First-principles data

When CoPdF6 (space group R-3) is calculated with r2SCAN+U and HSE06, the strongest infrared line is 571 cm-1, the strongest infrared line's intensity is 948 km/mol, the total infrared intensity is 1836 km/mol and the highest polar longitudinal frequency is 634 cm-1.

When rhombohedral CaMn2SnO6 (space group R3, No. 146) is calculated with r2SCAN+U, the rms displacement along one axis at 0 K (Ca) is 0.047 Å, the rms displacement along one axis at 0 K (Mn) is 0.039 Å, the rms displacement along one axis at 0 K (Sn) is 0.031 Å and the rms displacement along one axis at 0 K (O) is 0.055 Å.

When triclinic CrV(PO4)2F2 (space group P-1, No. 2) (absolute temperature 600 K) is calculated with r2SCAN+U, the lattice thermal conductivity is 4.8 W/(m K), the isotopically pure lattice thermal conductivity is 4.8 W/(m K), the lattice thermal conductivity in 100 nm grains is 4.1 W/(m K), the lattice thermal diffusivity is 1.5 mm²/s, the isochoric heat capacity is 3.10 MJ/(m³ K) and the heat capacity weighted anharmonic linewidth percent of frequency is 3.0.

We ran PBEsol + spin-orbit coupling on hexagonal Ca2Au6Ge3 (space group P-62m, No. 189) and found that its phonon energy below which half of the resistivity at 77 K lies is 5.5 meV.

We ran r2SCAN on matlockite-type gadolinium oxychloride and found that its isochoric specific heat at 298 K is 0.312 J/(g K).

When monoclinic Ca7CuPt2O12 (space group C2, No. 5) is calculated with r2SCAN (remark: without LO-TO splitting), the top optical phonon is 645 cm⁻¹.

We ran r2SCAN on Cu2ScInO4 (space group P-3m1) and found that its energy of formation is -2.0 eV per atom.

We ran PBEsol + spin-orbit coupling on Sc3IrZn3Ge2 (space group P-62m) and found that its phonon energy below which half of the resistivity at 77 K lies is 9.9 meV.